| compound | symmetry | method | ΔEf [eV/atom] |
|---|---|---|---|
| Bi4SbO4I | C2/m | PBEsol | -0.9 |
| MoSiC2 | P3m1 | AM05 | 0.2 |